DFT results

## ordered Hf$_3$Te$_{0.5}$Se$_{1.5}$ (Amm2)
rev-vdW-DF2 results
remark: doubtful: it includes the strain energy of another functional's geometry
ΔE$_f$: -0.86 eV atom⁻¹

## RbMgAsCl6 (P312)
r2SCAN results
ΔE$_f$: -1.57 eV atom⁻¹

## Bi$_2$Ba$_3$ (R$\bar{3}$)
r2SCAN results
ΔE$_f$: -1.18 eV atom⁻¹

## Ru$_2$HfSi$_2$ (I4/mmm)
TM results
ΔE$_f$: -0.80 eV atom⁻¹

## AlB$_3$P$_2$As$_2$ (P3m1)
RPA@r2SCAN results
ΔE$_f$: -0.17 eV atom⁻¹

## CuAgS2C2O6F6 (R3)
SevenNet-0+D3(BJ) (machine-learned potential) results
ΔE$_f$: -1.22 eV atom⁻¹

## Y$_3$GeS$_2$ (P$\bar{3}$m1)
LDA results
remark: doubtful: it includes the strain energy of another functional's geometry
ΔE$_f$: -1.82 eV atom⁻¹

## PbHg$_3$S$_4$ (P$\bar{4}$3m)
MS1 results
ΔE$_f$: -0.15 eV atom⁻¹

## GaCu$_2$CaSi (I4mm)
LAK results
ΔE$_f$: -0.31 eV atom⁻¹

## Al$_4$Ti$_2$Sc (I4/mmm)
r2SCAN results
ΔE$_f$: -0.45 eV atom⁻¹

## LuWF6 (Fm-3m)
LDA results
ΔE$_f$: -2.97 eV atom⁻¹

## BaHOCl (P6$_3$mc)
MACE-MPA-0 (machine-learned potential) results
ΔE$_f$: -2.26 eV atom⁻¹
expt.: BaCl2Ba(OH)2 (phase not stated): formation enthalpy = -1824.4 kJ/mol (298 K)

## Hg$_5$S$_2$Se$_2$Te (R3m)
HSE06 results
ΔE$_f$: -0.26 eV atom⁻¹

## KSrSb (F-43m)
r2SCAN results
ΔE$_f$: -0.92 eV atom⁻¹

## Li$_2$NaAsBr$_6$ (R$\bar{3}$)
PBEsol results
ΔE$_f$: -1.23 eV atom⁻¹

## ScLu3Zr2 (P-62m)
r2SCAN results
ΔE$_f$: 0.02 eV atom⁻¹